Simulation summary

r2SCAN meta-GGA predicts that La$_3$PtSi$_2$ (Pnma) has a partial DOS of La 5d states at E$_F$ per eV and La atom of 0.56, a partial DOS of La 4f states at E$_F$ per eV and La atom of 0.053, a partial DOS of Pt 5d states at E$_F$ per eV and Pt atom of 0.11 and a partial DOS of Si 3p states at E$_F$ per eV and Si atom of 0.22. r2SCAN meta-GGA gives Mg$_4$PdAg$_2$ (R$\bar{3}$m) a partial DOS of Pd 4d states at E$_F$ per eV and Pd atom of 0.11 and a partial DOS of Ag 4d states at E$_F$ per eV and Ag atom of 0.022. r2SCAN meta-GGA gives FeRhPtCu (F-43m) a partial DOS of Fe 3d states at E$_F$ per eV and Fe atom of 0.19, a partial DOS of Rh 4d states at E$_F$ per eV and Rh atom of 0.34, a partial DOS of Pt 5d states at E$_F$ per eV and Pt atom of 0.15 and a partial DOS of Cu 3d states at E$_F$ per eV and Cu atom of 0.16. r2SCAN meta-GGA predicts that LaNiRhAsP (P4/nmm) has a partial DOS of P 3p states at E$_F$ per eV and P atom of 0.24.